First-principles data

γ-MoC in P-6m2 / LDA (VWN) / D(E) averaged from about 0.2 eV below to about 0.2 eV above E_F: 0.212 states/eV per atom / mean magnitude of the group velocity on the Fermi surface: 5.664 10⁵ m/s / polarization-averaged intraband plasma energy: 4.306 eV / ab-plane unscreened plasma frequency: 4.466 eV / c-axis Drude plasma frequency: 3.964 eV / directionally averaged resistivity–mean free path product: 16.01 10⁻¹⁶ Ω m²